Tm6SeO12 (R-3) was studied in r²SCAN, where its mean electron effective mass equals 1.00 electron masses. C9H8F7NSi (P-1) was studied in r2SCAN+rVV10, where its mean electron effective mass equals 8.10 electron masses. Na2Sr2MoO6 (C2/m) was studied in r²SCAN, where its mean electron effective mass equals 2.60 electron masses. Within r2SCAN+rVV10, C32H36N2O4S2 (P-1) is found to have a mean electron effective mass of 3.40 electron masses. Within r2SCAN+rVV10, C13H8Br2INO (P-1) is found to have a mean electron effective mass of 7.70 electron masses. Within r2SCAN+rVV10, PrK2I5 (Pnma) is found to have a mean electron effective mass of 2.30 electron masses. Within r²SCAN, calcite-type AlBO3 is found to have a mean electron effective mass of 1.00 electron masses. C2H6Ag2N12 (C2/c) was studied in r2SCAN+rVV10, where its mean electron effective mass equals 14.00 electron masses. Within r²SCAN, Bi2KSbO6 (R3) is found to have a mean electron effective mass of 1.30 electron masses. CuLiNa2O2 (P4_2/mnm) was studied in r²SCAN, where its mean electron effective mass equals 1.90 electron masses. Within r²SCAN, Ti5Li3Na5O14 (P1) is found to have a mean electron effective mass of 6.60 electron masses. C7H5Br2O2Re (P21/m) was studied in r2SCAN+rVV10, where its mean electron effective mass equals 1.70 electron masses. Within r2SCAN+rVV10, AuLaTeS (Pbcm) is found to have a mean electron effective mass of 0.58 electron masses. Within r2SCAN+rVV10, ErSI (Pmmn) is found to have a mean electron effective mass of 0.85 electron masses. AlBiAg2Se4 (Pmn2_1) was studied in r2SCAN+rVV10, where its mean electron effective mass equals 0.48 electron masses. Within r2SCAN+U, PuCoNiO6 (P-31c) is found to have a mean electron effective mass of 10.00 electron masses.